| Crystal | Space group | System | Method | Remark | Computed E_gap [eV] |
|---|---|---|---|---|---|
| Y-Cu-Ag-Au compound Y6Cu4AgAu | No. 139 | - | HSE06 | - | 0.00 |
| AgZnGaSe3 | Cm | (010) surface, 4.0 Å film | N12-SX | - | 2.85 |
| PtAgO2 (platinum silver oxide) | No. 12 | (0 1 0) face, film thickness 7.7 Å | HSE06 | - | 0.00 |
| V2MnPd6 | C2/m | (001) surface, 7.7 Å film | PBEsol+DMFT | - | 0.00 |
| Pd-Cu compound PdCu8 | - | (100) slab, around 12 Å thick, {110} surface in the parent cubic setting | PBEsol | - | 0.00 |
| IrPtGe4 (iridium platinum germanide) | - | (110) slab, ~8 Å thick | r2SCAN | - | 0.00 |
| Na4H8InBO8Cl2 | P-4m2 | - | GW (G₀W₀@r2SCAN) | - | 6.91 |
| Cd2SnO4 | C2/m | - | HSE06 | - | 1.95 |
| Hf2Si (dihafnium silicide) | - | (10-10) slab, ~12 Å thick | r2SCAN | - | 0.00 |
| Al5As3Se3 | No. 25 | - | RS-DDH | - | 2.15 |
| Ir-Zn-Ga compound Ir3ZnGa2 | No. 123 | (1 1 0) face, film thickness 4.3 Å | HSE06 | - | 0.00 |
| Pd-Ni compound Pd3Ni2 | No. 15 | (0 1 0) face, film thickness 13.1 Å | HSE06 | - | 0.00 |
| Cu2CrS4 | P-42m | sheet, 3 layers | mTASK | - | 0.49 |
| SrYO | C2/m | (001) surface, 7.8 Å film | r2SCAN+D3(BJ)-ATM | - | 0.00 |
| SrMoNiP2 | I-4m2 | (100) surface, 3.9 Å film | HISS | doubtful | 0.68 |
| Be-Ni-Zn compound Be6NiZn | No. 166 | (11-20) face, film thickness 9.2 Å | PBEsol+DMFT | - | 0.00 |
| NpSb2 (neptunium diantimonide) | No. 64 | - | PBEsol+SOC | - | 0.00 |
| CaGe2As2 | No. 166 | ultrathin sheet, number of layers: 1 | HSEsol | - | 1.24 |
| In4SnTe5 | I4/mmm | (100) surface, 4.4 Å film | r2SCAN | - | 0.86 |
| Zn5S4Te(1 0 0) surface | No. 82 | film thickness 13.0 Å | HISS | - | 3.03 |
| Ca-Ag compound Ca2Ag | No. 139 | (1 0 0) face, film thickness 9.2 Å | HISS | - | 0.00 |
| Y2Pd2Au | P4/mbm | - | HSE06 | - | 0.00 |
| Ba2ZnSn | P21/m | (010) surface, 7.2 Å film | r2SCAN | doubtful: the gap is so narrow that the bands may be crossed or inverted | 0.02 |
| RbScF2Cl2 | P4/mmm | - | HSE03 | - | 5.84 |